Calculated properties

We ran r2SCAN meta-GGA on TiPt9Cu2 (space group P4/mmm) and found that its density of states within about 0.4 eV of the Fermi energy is 0.843 states/eV per atom.
When Cu3Sn (space group P63/mmc) is calculated with optB88-vdW, the density of states within about 0.4 eV of the Fermi energy is 0.255 states/eV per atom.
When Pb (space group I41/amd) is calculated with HSE06 hybrid DFT (remark: doubtful: the k-mesh, or the interpolation on it, may be too coarse), the density of states within about 0.4 eV of the Fermi energy is 0.570 states/eV per atom.
When Y2RuFeSi2 (space group P-4m2) is calculated with HSE06 hybrid DFT, the density of states within about 0.4 eV of the Fermi energy is 0.482 states/eV per atom.
When a neutral V-on-Ni antisite in V2CoNiSi2 (space group R-3m) (24-atom cell) is calculated with GGA-PBEsol, the density of states within about 0.4 eV of the Fermi energy is 0.855 states/eV per atom, the total magnetic moment per cell is 0.000 μB and the largest local magnetic moment (spin contribution) is 0.000 μB.
When Nb14WMn (space group P4/mmm) is calculated with vdW-DF-cx, the density of states within about 0.4 eV of the Fermi energy is 1.227 states/eV per atom.
When an yttrium dopant on a calcium site in Ca2Pd3Ag (space group R-3m) (25% Y) is calculated with BLYP, the density of states within about 0.4 eV of the Fermi energy is 0.406 states/eV per atom.
When Ti5Ga2Sn (space group Fmmm) is calculated with HSE06 hybrid DFT, the density of states within about 0.4 eV of the Fermi energy is 0.690 states/eV per atom.
We ran r2SCAN+D3(BJ)-ATM on a palladium dopant on a silver site in Au5AgGa2 (space group I4/mcm) (1 in 4) and found that its density of states within about 0.4 eV of the Fermi energy is 0.248 states/eV per atom.
We ran r2SCAN+rVV10+SOC on a neutral strontium vacancy (7-fold site) in Sr8In2P (space group P-1) (33-atom cell) and found that its density of states within about 0.4 eV of the Fermi energy is 0.819 states/eV per atom.
We ran r2SCAN meta-GGA on Sr2CaCu3O6 (space group C2/m) and found that its density of states within about 0.4 eV of the Fermi energy is 0.182 states/eV per atom, its arithmetic mean of the Voigt and Reuss shear moduli is 72.91 GPa, its VRH Young's modulus is 183.6 GPa, its E_mix (ref. SrCuO2 and CaCuO2, both P4/mmm) is 9.118 meV/atom, its Poisson's ratio (Voigt–Reuss–Hill average) is 0.259 and its aggregate compressional wave velocity VP is 6.391 km s⁻¹.
We ran BEEF-vdW on CaRhSi (space group P4/nmm) and found that its density of states within about 0.4 eV of the Fermi energy is 0.542 states/eV per atom.
When Al substituting for Zn (next to 4 Ta and 8 Zn) in TaZn3 (space group P4/mmm) (1 in 24) is calculated with r2SCAN meta-GGA, the density of states within about 0.4 eV of the Fermi energy is 0.261 states/eV per atom.
We ran r2SCAN+SOC on neutral antisite arsenic on the scandium sublattice (next to 3 As and 3 Te) in Sc8SiAs3Te4 (space group R-3m) (32-atom cell) and found that its density of states within about 0.4 eV of the Fermi energy is 0.374 states/eV per atom.
When a germanium dopant on a niobium site in cubic BaNbO3 (1 in 8) is calculated with r2SCAN+SOC (remark: doubtful), the density of states within about 0.4 eV of the Fermi energy is 0.269 states/eV per atom.
We ran r2SCAN meta-GGA on MnCr3Ga2 (space group Amm2) and found that its density of states within about 0.4 eV of the Fermi energy is 0.705 states/eV per atom and its E_mix (ref. Mn2Ga and Cr2Ga, both I4/mmm) is -12.94 meV/atom.
When neutral antisite copper on the rhodium sublattice in RhCu (space group I41/amd) (32-atom cell) is calculated with rev-vdW-DF2, the density of states within about 0.4 eV of the Fermi energy is 1.140 states/eV per atom.
We ran r2SCAN meta-GGA on a sulfur dopant on a tellurium site (8-fold site) in Y7Co2Te2 (space group Imm2) (1 in 6) and found that its density of states within about 0.4 eV of the Fermi energy is 0.839 states/eV per atom.
When neutral interstitial silicon in HfCoSi (space group P4/nmm) (24-atom cell) is calculated with DFT-LDA, the density of states within about 0.4 eV of the Fermi energy is 0.581 states/eV per atom.
When a bismuth dopant on a platinum site (site 1 of 2) in D024 TiPt3 (1 in 24) is calculated with r2SCAN meta-GGA, the density of states within about 0.4 eV of the Fermi energy is 0.578 states/eV per atom.
When a silver dopant on an iridium site in V6IrAl (space group Pm-3) (1 in 4) is calculated with MS0, the density of states within about 0.4 eV of the Fermi energy is 0.951 states/eV per atom.
When Mg5Zn2In (space group Fmmm) is calculated with r2SCAN meta-GGA, the density of states within about 0.4 eV of the Fermi energy is 0.366 states/eV per atom.
We ran r2SCAN+SOC on an oxygen dopant on a nitrogen site in La6In2N (space group Fm-3m) (1 in 4) and found that its density of states within about 0.4 eV of the Fermi energy is 0.941 states/eV per atom.
When IrSn (space group P-3m1) is calculated with optB88-vdW, the density of states within about 0.4 eV of the Fermi energy is 0.446 states/eV per atom.